Formula, System, Method, Remark, Result
(V_O + N) near the interface of amorphous Al2O3 with overlying orthorhombic Hf0.5Zr0.5O2(100), "in the amorphous Al2O3, 0.7 Å away from interface 1", HISS, one site in one model; the defect moves or rebonds away from this site; includes a wider rearrangement of the stack; not checked against measurements, binding energy (positive if bound) relative to a free N atom (charge +1 before and after) 3.83 eV
"near-interfacial V_O defect with one N atom added, a-La2O3 on a-SiO2", "in the amorphous La2O3, 1.8 Å away from interface 1", hybrid DFT (HSE06), one site in one model; the defect moves or rebonds away from this site; a lower structure may be missing; the passivant doesn't stay bonded at the defect; an unsure charge correction; its depth differs with its charge; not checked against measurements, binding energy (positive if bound) relative to a free N atom (Fermi level at the VBM of amorphous La2O3) 9.34 eV
O vacancy with added N near the interface of monoclinic HfO2(001) on amorphous SiO2, "1.5 Å from interface 1, on the monoclinic HfO2 side", HISS, one site in one model; a lower state of another sort isn't counted; not checked against measurements, binding energy (positive if bound) relative to a free N atom (charge +2 before and after) 3.04 eV; binding energy (positive if bound) relative to a free N atom (Fermi level at mid-gap of monoclinic HfO2) 4.86 eV